| Crystal | Space group | Case | expt. | Functional | Result |
|---|---|---|---|---|---|
| zincblende cadmium sulfide | - | -0.75% uniaxial strain along [111] | unstrained CdS (sphalerite, F-43m): band gap 2.42 eV (298 K) | HSE06 | computed bandgap energy 2.11 eV |
| indium gold phosphide In2Au3P5 | R3m | - | - | r2SCAN | lowest optical phonon frequency at Γ (imaginary shown as negative) 11.03 1/cm |